When the scandium-vacancy pair (Sc_Hf–Vac_O) in m-HfO₂ (on the O site with 4 Hf neighbours at a mean 2.20 Å, net spin 1 μB at charge 0 and 0 μB at charge -1, in a metastable form at charge 0) is calculated with HSE06 (remark: such values missed their lab check), the PL band width W(0 K) for electron capture by the 0 state is 0.48 eV.